Simulation summary

ScTi2VO6 in R3 | DFT-PBEsol | density of states within about 0.2 eV of the Fermi level 0.451 states/eV per atom | spin polarisation near the Fermi level -49.04 % | largest spin moment on one atom 1.874 μB
trigonal TiTa2Sr3O9 in P-3m1, -2.4% strain along the [11-20] axis, no transverse cell relaxation | PBEsol+D3(BJ)-ATM | density of states within about 0.4 eV of the Fermi level 0.206 states/eV per atom | energy relative to the unstrained cell 7.513 meV/atom | uniaxial stress, positive in tension -8.314 GPa
FeCoGa in P63/mmc | LDA (VWN) | density of states within about 0.2 eV of the Fermi level 0.805 states/eV per atom | spin polarisation near the Fermi level -40.48 % | largest spin moment on one atom 2.322 μB
CoNi2Al3 in P-3m1 | r2SCAN+rVV10 | formation energy -0.59 eV per atom
triclinic C14H14B2N2O12Pt in P-1, at p = 6 GPa | r2SCAN+D3(BJ) (remark: doubtful: two programs disagree under rVV10) | calculated band gap 1.39 eV
tetragonal HgAgRbTe2 in I-4m2 | PET-OMAD-S (machine-learned potential) | lowest optical phonon at the zone centre (negative if imaginary) 24.83 cm⁻¹
Dy2Si2O7 in C2/m | SevenNet-l3i5+D3(BJ) (machine-learned potential) (remark: without LO-TO splitting) | highest zone-center phonon 1058 cm⁻¹
orthorhombic Sn2NiAg4Au in Amm2 | DFT-PBEsol | volume 17.3 Å³ per atom
trigonal sodium titanium disulfide in P-3m1, at p = 5 GPa | SCAN+rVV10 | density of states within about 0.2 eV of the Fermi level 0.548 states/eV per atom | mean Fermi velocity 3.446 10⁵ m/s
triclinic C54H58Sn2 in P-1 | rVV10 | formation energy -0.08 eV per atom
hexagonal NbW3Se8 in P-6m2 | HSE06+D3(BJ) (remark: doubtful: it includes the strain energy of another functional's geometry) | formation energy -0.69 eV per atom
rhombohedral InLuSe2 in R3m | DFT (r2SCAN) | density 6.724 g/cm³ | mean distance to the nearest neighbour 2.926 Å | lattice constant a 4.034 Å | lattice constant c 23.54 Å | mean distance from the Lu site to its 6 nearest neighbours 2.817 Å